half-Heusler ZrNiSn (F-43m); HSE06+D3; calculated E_gap: 0.6 eV; vs expt.: band gap 0.66 eV (half-Heusler, single crystal, ARPES)